{"compound": "amorphous phase of Si3N4", "system": "one Ar atom, at the top of the barrier in one periodic cell's bottleneck, closest contact 2.36 Å between Ar of the gas and N of the glass, opening centred 1.92 Å from the nearest atom of the undisturbed structure", "method": "r²SCAN+rVV10", "remark": "a learned potential made the glass; bonds of the glass change; the gas only turns or shifts at the saddle; counted from a lower form of the glass; a lower path may be missing", "harmonic wavenumber ν̃ of the highest-frequency guest mode in a rigid glass matrix [cm⁻¹]": 410, "2nd highest harmonic frequency of the guest (host atoms fixed) [cm⁻¹]": 300}
{"compound": "beta-Ga2O3", "system": "tungsten-on-gallium substitution (WGa), Ga site with O coordination number 6 and average bond distance 2.00 Å, supercell moment 0 μB for charge +3, 1 μB for charge +2", "method": "HISS", "remark": "such values missed their lab check", "Franck–Condon relaxation energy in charge state +3 after a vertical transition from charge state +2 [eV]": 1.22, "Huang–Rhys factor on the q = +3 potential energy surface, starting from the q = +2 structure": 28, "effective phonon energy at charge +3, +3/+2 configuration coordinate [meV]": 38, "Franck–Condon relaxation energy in charge state +2 after a vertical transition from charge state +3 [eV]": 1.26, "Huang–Rhys factor on the q = +2 potential energy surface, starting from the q = +3 structure": 29, "effective phonon energy at charge +2, +3/+2 configuration coordinate [meV]": 39}
{"compound": "wurtzite ZnO with La on 8.33% of the cation sites and compensating vacancies on 4.17% of the cation sites", "system": "stress-free, one quasi-random Zn42La4O48 cell", "method": "DFT (PBEsol)", "remark": "not checked against measurements", "basal-plane static dielectric constant at fixed strain": 12.76, "ε33^S (static)": 11.98}
{"compound": "stack of monoclinic HfO2(010) between TiN(001) electrodes", "method": "hybrid DFT (HSE06)", "remark": "one small model of the interface", "excess Bader electrons on the electrode per unit interface area [per nm²]": -1.04}
{"compound": "Ta–N bond cleavage in TaO(OH)2-NHTaO(OH)2 (a cluster model of an oxidized tantalum nitride surface) by HF in aqueous solution", "system": "3 additional explicit water molecules, 1 M etchant, pathway in which the metal first binds the incoming group", "method": "ωB97M-V/C-PCM//B3LYP-D4", "remark": "this method missed its lab check; the change with temperature is unreliable; B3LYP-D4 and ωB97M-V disagree, so the saddle may be misplaced; a lower path may exist; the metal has fewer neighbors than in many solids, so may react far more easily than its film; the metal may hold too few waters; ωB97M-V's barriers on metals are below measured ones; forms with a further bridge, which can be much lower, were left out", "lg(k/s⁻¹) per bond from Eyring theory at 80 °C and c(etchant) = 1 mol/L": -12.6}
{"compound": "gaseous Ir(NH2)", "system": "name: amidoiridium", "method": "PBE0-D3(BJ)//ωB97X-D3(BJ)", "remark": "the singlet is spin-contaminated, so the true gap is probably about twice this", "S–T gap E_singlet − E_triplet (without ZPVE) [eV]": 0.26}
{"compound": "substrate-free 1L 2H-MoSe2 with one Al adatom", "method": "rev-vdW-DF2", "remark": "depends on the cell's size; not checked against measurements", "neutral-state formation energy with face-centred cubic aluminum as the reference phase [eV]": 1.96}
{"compound": "interfacial Si in the Rh(111)/Ta-TaN(0001) coincidence interface (Ta-terminated TaN, WC structure type)", "system": "most stable site, solute coverage 1 atom per 1.00 nm², 16:13 coincidence cell, 13.9° rotation, TaN strained 1.5% and 1.5%", "method": "DFT (r2SCAN)", "remark": "an idealized interface, with no sites tried inside the TaN", "d_min(Si-Rh) at the Si solute [Å]": 2.55, "Si solute charge from Bader analysis [e]": 0.62, "Voronoi polyhedral volume of the Si solute atom [Å³]": 13.4}
{"compound": "clean Ir(111)", "system": "O atom (in CO; bonded to C; one of 2 alike) of the adsorbed product of the step W(CO)5* → W(CO)4* + CO* (earlier: W(CO)6 dissociates at its bond to CO), at a coverage of 0.98/nm²", "method": "r²SCAN ΔSCF on r²SCAN+rVV10 geometries", "remark": "its lab check passed, but had no case like this; the product may have lower forms", "O 1s core-electron binding energy (CEBE) from EF on a scale anchored to one measured line [eV]": 532.07}
{"compound": "SiHCH2CHCH2 adsorbed on Ni/Si-terminated NiSi(111)", "method": "rev-vdW-DF2", "remark": "this method missed its lab check; the surface itself rearranges", "E_form (ref. CH4(g), SiH4(g), H2(g)) [eV]": 0.96}
{"compound": "the gas-phase reaction BH2N(CH3)2 → CH3NCH2 + BH3", "method": "r²SCAN+rVV10//PBE0-D3(BJ)", "remark": "not checked against measurements", "reaction enthalpy at 298 K [kJ/mol]": 268.8}
{"compound": "a Si vacancy near the interface of SiO2 on the polar faces of 4H-SiC", "system": "5.8 Å into the 4H-SiC from interface 1, the Si face, (0001), of 4H-SiC against SiO2, at a site bonded to 4 C", "method": "DFT (r2SCAN)", "remark": "one site in one model; the same calculation in HSE06 missed its lab check", "Fermi level above the 4H-SiC VBM at which charge states -2 and -3 have equal formation energy [eV]": 2.51}